DFT results

Within GGA-PBEsol, a (11-20) slab of NaTl2CrCl6 (sodium thallium chromium chloride) (P-3m1, trigonal) (t_film = 13.8 Å) is found to have a net spin moment of 0.3 μB/atom.
A (11-20) slab of La2CoAlO6 (lanthanum cobalt aluminum oxide) (R-3, rhombohedral) (t_film = 5.4 Å) was studied in GGA-PBEsol, where its net spin moment equals 0.2 μB/atom.
A thin (010)-oriented layer of Cr2O3 (chromium oxide) (roughly 8 Å in thickness, outermost Cr sites occupied by V) was studied in HSE, where its net spin moment equals 1.0 μB/atom.
Within DFT-LDA, kagome FeGe is found to have a net spin moment of 0.6 μB/atom. When FeGe (B20, P213) is measured, the saturation moment per atom is 0.5 μB (bulk, field-saturated helimagnet).
Within GGA-PBEsol, a (100) slab of KMnCl3 (potassium manganese chloride) (P4/mbm, tetragonal) (t_film = 10.3 Å) (remark: not the ground state) is found to have a net spin moment of 1.0 μB/atom.
A (111) slab of CoCu2 intermetallic (Fm-3m, cubic) (t_film = 15.6 Å) was studied in GGA-PBEsol, where its net spin moment equals 0.6 μB/atom.
Within TASK, a freestanding sheet of CrSeBr (Pmmn, orthorhombic) (2 layers thick) is found to have a net spin moment of 1.0 μB/atom.
A thin (100)-oriented layer of MnAu3 intermetallic (roughly 8 Å in thickness, outermost Au sites occupied by Pd) was studied in r²SCAN, where its net spin moment equals 1.2 μB/atom.
A thin (100)-oriented layer of SrRhZn intermetallic (≈9-Å-thick layer with the outermost Rh substituted by Ru, indices in the ordered crystal's lattice basis) was studied in HSE, where its net spin moment equals 0.2 μB/atom.
A (10-10) slab of Fe3Co2Pt intermetallic (P-3m1, trigonal) (t_film = 7.0 Å) was studied in r²SCAN, where its net spin moment equals 2.3 μB/atom.
Within vdW-DF2, a (110) slab of Co2PtNiAl2 intermetallic (P4mm, tetragonal) (t_film = 5.9 Å) is found to have a net spin moment of 0.3 μB/atom.
Within HSE, a thin (001)-oriented layer of MnAl2Ge (manganese aluminum germanide) (with a thickness of about 8 Å, orientation given in the ordered crystal's own axes) is found to have a net spin moment of 0.7 μB/atom.
Within HSE12, a (010) slab of Y2CoSi2 (yttrium cobalt silicide) (C2/m, monoclinic) (t_film = 6.1 Å) is found to have a net spin moment of 0.3 μB/atom.
Within r²SCAN+rVV10, a (110) slab of ScHfCoZn intermetallic (P4mm, tetragonal) (t_film = 9.0 Å) is found to have a net spin moment of 0.0 μB/atom.
The (010) surface of Fe5As (Cmmm) (17.8 Å film) was studied in HSE12s, where its net spin moment equals 2.5 μB/atom.
A freestanding sheet of CrCl3 (chromium chloride) was studied in HSEsol, where its net spin moment equals 0.8 μB/atom.